When an Al dopant on a Zr site paired with an O monovacancy (Al_Zr–V_O) in baddeleyite (ZrO2) (charge 0, spin 1/2, on the O site with 3 Zr at a mean 2.09 Å, about C1 symmetry, nucleus: Zr with 6 O at 2.04 to 2.29 Å, 3.45 Å from the atom with the most spin) is calculated with HSE06 (remark: not checked against measurements), the quadrupole coupling eQVzz/h of ⁹¹Zr is -51.4 MHz and the field-gradient asymmetry η is 0.65.